According to HSE06, monoclinic Cu2Ga2Te3S in C2 has a calculated smallest direct gap of 1.48 eV.

According to r2SCAN+rVV10, cubic RbTlCl2 in Fm-3m has a static dielectric constant κ of 16.2.